Q: What does PBE0 give for Sr on Hf's site next to Zr on Hf's site in monoclinic HfO2 in P21/c (remark: the host may rearrange around Sr_Hf–Zr_Hf(+2); the host may rearrange around Sr_Hf(+2))?
A: The complex binding energy (energy cost of separating the pair) for Sr_{Hf}²⁺ + Zr_{Hf}⁰ → (Sr_{Hf}-Zr_{Hf})²⁺ is -0.43 eV.